Calculated properties

formula; case; method; remark; shortest adsorbate–surface F–Pd distance [Å]; F-Pd bond length to surface (max) [Å]; height h above the top non-H atom of the adsorbate-free slab [Å]
clean (111) surface of palladium; F atom (bonded to 3 Pd of the surface) of reacted NF3 (split into F2N (on Pd) and F (on Pd)), coverage 0.95 per nm²; r2SCAN+rVV10; other products may be lower; 2.20; 2.26; 1.5